crystal & space group & system & theory & remark & result \\
\hline
Ti$_2$CoNiSi$_2$ & R3m & - & PET-OMat-S (machine-learned potential) & - & average volume per atom 14.8 Å^3/atom \\
FePt$_9$Cu$_2$ & P4/mmm & - & EAM (force field) & - & average volume per atom 13.9 Å^3/atom \\
ordered Mg$_{0.25}$Hg$_{0.75}$S$_{0.5}$Te$_{0.25}$Se$_{0.25}$ & Pm & - & LAK & doubtful: it includes the strain energy of another functional's geometry & E$_{form}$ -0.34 eV per atom \\
Na2MnS2 & Ibam & - & PBEsol & not the ground state & magnetic moment per atom 1.00 μB per atom \\
In4B3P7 & Imm2 & - & r2SCAN & - & length of lattice vector a 3.666 Å; b lattice parameter 25.67 Å; c-axis lattice parameter 5.560 Å; ρ$_{calc}$ 4.497 g cm⁻³; mean nearest-neighbour (NN) spacing 2.171 Å; minimum distance from P to its nearest neighbors 1.989 Å \\
CsCrSb$_2$S$_7$ & C2 & spin spiral, turn angle 120° & HSE06 & - & largest single-site spin moment (m$_{max}$) 2.939 μB; total energy with respect to the solution started from parallel spins -0.358 meV per Cr atom \\
HfAlIr$_2$ & Fm$\bar{3}$m & - & HSE06 & - & D(E) averaged from about 0.2 eV below to about 0.2 eV above E$_F$ 0.721 states/eV per atom; Fermi-surface average of v$_F$ 4.009 10⁵ m/s \\
C$_{14}$H$_{24}$N$_2$NiO$_{15}$P$_4$ & C2/c & ε$_{biax}$ = +2% in the (001) plane, all other strains zero & r2SCAN+rVV10 & - & largest single-site spin moment (m$_{max}$) 1.687 μB \\